Calculated properties

formula	case	functional	remark	result
gaseous In	name: indium atom	ωB97M-V//ωB97X-D3(BJ)	not checked against measurements	adiabatic ionization energy (AIE) 5.76 eV
gaseous NbCl5(PH3)	name: pentachloro(phosphine)niobium	ωB97M-V//ωB97X-D3(BJ)	not checked against measurements; DFT may falsely share the charge between the ion's pieces	adiabatic ionisation energy (cation relaxes to weakly associated fragments) 9.30 eV